Calculated properties

H-terminated Si(001)-(2×1) except at the reaction site, reaction C2H4(g) → C2H4* (addition to dangling bonds; one C atom bonds to each site) at the two atoms of one dimer (bare Si and bare Si), 2.36 nm² supercell by transition-state theory on rev-vdW-DF2//r2SCAN+rVV10 (remark: r2SCAN+rVV10 missed its lab check on barriers) -> log10 of the rate of crossing the barrier in s⁻¹ (from the gas at 1 Torr, per free site, 600 °C) 4.4, log10 of the rate of crossing the barrier in s⁻¹ (from the gas at 1 Torr, per free site, 800 °C) 4.0, log10 of the rate of crossing the barrier in s⁻¹ (from the gas at 1 Torr, per free site, 1000 °C) 3.8, log10 of the rate constant of crossing the barrier in s⁻¹ (from the adsorbed state, 400 °C) 11.6, log10 of the rate constant of crossing the barrier in s⁻¹ (from the adsorbed state, 600 °C) 11.8, log10 of the rate constant of crossing the barrier in s⁻¹ (from the adsorbed state, 800 °C) 11.9
amorphous SiO2 surface with 4.1 OH nm⁻², etch step (*O)2Si(OH)2 + HCl(g) → (*O)2SiCl(OH) + H2O(g) (HCl replacing OH), four-coordinate silicon site, initial bond distances to oxygen 1.60, 1.63, 1.64 and 1.64 Å, 1.45 nm² cell by transition-state theory on rev-vdW-DF2//r2SCAN+rVV10 (remark: r2SCAN+rVV10 missed its lab check on barriers; one patch of a glass that a learned potential made; one site of one small amorphous model; the surface is metastable, as it has a lower form) -> log10 of the rate of crossing the barrier in s⁻¹ (from the gas at 1 Torr, per free site, 25 °C) -10.1, log10 of the rate of crossing the barrier in s⁻¹ (from the gas at 1 Torr, per free site, 250 °C) -4.7, log10 of the rate of crossing the barrier in s⁻¹ (from the gas at 1 Torr, per free site, 600 °C) -1.8, log10 of the rate constant of crossing the barrier in s⁻¹ (from the adsorbed state, 25 °C) -4.9, log10 of the rate constant of crossing the barrier in s⁻¹ (from the adsorbed state, 250 °C) 2.4, log10 of the rate constant of crossing the barrier in s⁻¹ (from the adsorbed state, 600 °C) 6.2
H/Si(001)-(2×1), reaction SiHCl3(g) + H* → SiHCl2* + HCl(g) (exchange with a surface group; the two bonds swap partners) at a surface Ge atom next to Ge, 2.36 nm² supercell by transition-state theory on HSE06-D3(BJ)//r2SCAN+rVV10 (remark: not checked against measurements) -> log10 of the rate of crossing the barrier in s⁻¹ (from the gas at 1 Torr, per free site, 400 °C) -8.2, log10 of the rate of crossing the barrier in s⁻¹ (from the gas at 1 Torr, per free site, 600 °C) -5.8, log10 of the rate of crossing the barrier in s⁻¹ (from the gas at 1 Torr, per free site, 800 °C) -4.2, log10 of the rate of crossing the barrier in s⁻¹ (from the gas at 1 Torr, per free site, 1000 °C) -3.0, log10 of the rate constant of crossing the barrier in s⁻¹ (from the adsorbed state, 400 °C) -0.3, log10 of the rate constant of crossing the barrier in s⁻¹ (from the adsorbed state, 600 °C) 2.7